Task: estimate the HSE06 result for the sulfur–vacancy complex (S(O)–V(Si)) in α-quartz silica (charge-state-specific ground-state geometry) (remark: depends on the cell's size; not checked against measurements).
Answer: sensitivity of the defect formation energy to biaxial tensile strain in the (001) plane, charge state -2, electron chemical potential at the VBM -18 meV/%, strain sensitivity of the defect formation energy under [100] uniaxial tensile stress, signed minimum over orientations (q = -2, Fermi level at VBM) -53 meV/% and maximum strain derivative of the defect formation energy over orientations, uniaxial tension along [100], charge state -2, Fermi level at the VBM 16 meV/%

Q: What does r2SCAN with a full core hole give for an O atom (neighbours In at 2.13 Å (which has 5 O), In at 2.14 Å (5 O), In at 2.25 Å (6 O), In at 2.37 Å (6 O)) in amorphous oxide of In and Zn in the atomic ratio 5:1 (1 eV broadening applied, energies calibrated with the experimental ZnO peak, for defect-free quenched realization 1 after reorganising to a lower-energy structure) (remark: not checked against measurements; a learned potential made the glass)?
A: The oxygen K-edge photoabsorption cross section at peak 1 of 2 is 1.31 Mb and the σ_abs at O K-edge peak 2 of 2 is 0.69 Mb.